Calculated properties

Formula	Symmetry	System	Method	Result
Fe3Sc2V	P63/mmc, no. 194	(10-13) facet	r2SCAN	specific surface energy 2.0 J m-2
BaRh2SiS6	C2/m	-	r2SCAN	crystal density 4.22 g/cc; energy relative to competing phases 147 meV atom⁻¹; cohesive energy 4.48 eV atom⁻¹
PdAs2S4	Pca21	-	r2SCAN+rVV10	volume 22 A^3/atom
ScAg3GaBi3	P4mm	-	r2SCAN+rVV10	calculated energy gap 0.0 eV
AlCuLa2O6	R32, no. 155	-	HSE06	max. atomic moment 1.05 μB; spontaneous magnetization 0.00 T
GaH7RbSm	P-1, no. 2	-	r2SCAN	E_form -0.4 eV atom⁻¹
Bi4ScSi	Cmcm, no. 63	-	r2SCAN+rVV10	E_form -0.2 eV atom⁻¹
Al3GeMn	P-1, no. 2	-	r2SCAN	volume 15 A^3/atom
Sn2MoO4	P42/m	-	PET-MAD, harmonic, on a structure that the potential relaxed and DFT didn't	frequency of the softest zone-centre optic mode with a machine-learning interatomic potential (negative when imaginary) 59 cm⁻¹; MLIP highest zone-center phonon frequency without the non-analytical correction 678 cm⁻¹; phonon ω_min over cell-doubling q (ML potential, < 0 if imaginary) 16 cm⁻¹; MLIP minimum phonon frequency ω_min (negative if imaginary, otherwise 0) 0 cm⁻¹; highest phonon wavenumber calculated with a machine-learning force field 678 cm⁻¹; first moment of the normalised phonon DOS from a machine-learned potential 305 cm⁻¹
Nb6MnPd	Pm-3	-	r2SCAN	bulk modulus K 176 GPa
BaTe2O7	P2/c	-	r2SCAN	magnetization M 0.0 μB/atom
Bi2GeS5	P21/c, no. 14	-	r2SCAN+rVV10	calculated energy gap 1.3 eV
Al2Ba3O12Os2Sr	Pn-3m, no. 224	-	r2SCAN	volume 12 A^3/atom
zircon-type scandium orthophosphate	-	-	DD-r2SCANH	smallest vertical gap relative to the band gap Eg, both from DD-r2SCANH 0.29 eV
AlMg2Rh5V2	R-3m, no. 166	-	r2SCAN	crystal density 8.22 g/cc; energy relative to competing phases 43 meV atom⁻¹; cohesive energy 4.98 eV atom⁻¹; total DOS at the Fermi energy 0.65 per eV per atom
Mn2WO4	P21/c	-	r2SCAN+U	calculated minimum direct band gap 1.94 eV
BS3SeV	P-1, no. 2	-	r2SCAN+rVV10	volume 20 A^3/atom
Li3MgBe2P3	I4mm	-	r2SCAN	magnetization M 0.0 μB/atom
Ba3O7Tc2	I4/mmm, no. 139	-	r2SCAN	elastic shear modulus 71 GPa; modulus of elasticity 181 GPa
Ga2HfIn	P4/mmm, no. 123	-	r2SCAN	crystal density 9.63 g/cc; energy relative to competing phases 97 meV atom⁻¹; cohesive energy 3.89 eV atom⁻¹; total DOS at the Fermi energy 0.35 per eV per atom
Cu12Fe17OsO40	C2/m	-	r2SCAN	magnetization M 0.1 μB/atom
Be3Fe	Pm-3m, no. 221	-	r2SCAN	E_form -0.2 eV atom⁻¹
C5Cu	P-3m1, no. 164	-	r2SCAN+rVV10	crystal density 3.70 g/cc; energy relative to competing phases 24 meV atom⁻¹; cohesive energy 7.09 eV atom⁻¹; total DOS at the Fermi energy 0.05 per eV per atom
BaN4WZr	P1, no. 1	-	r2SCAN	magnetization M 0.0 μB/atom